DFT (PBE) run on fcc palladium finished: bulk modulus = 168 GPa [lab value: bulk modulus 193 GPa (compressibility)]
SevenNet-l3i5 (machine-learned potential) run on PbCdF4 (P4/mmm) finished: bulk modulus = 76 GPa